Simulation summary

When an inhibitor layer of 3-hexyne (bound by hexyne → C6H9* + ½ H2) on clean TiN(100) (supercell area 1.78 nm², surface density 0.6 molecules per nm²) is calculated with r2SCAN+rVV10 (remark: its electronic state is in doubt), the mean length of the C-Ti bonds to the surface is 2.37 Å, the mean Bader charge of a molecule's largest adsorbed fragment is -0.63 e and the change in the cell's dipole moment from the uninhibited surface (positive if its positive end points outward) is -0.15 e Å.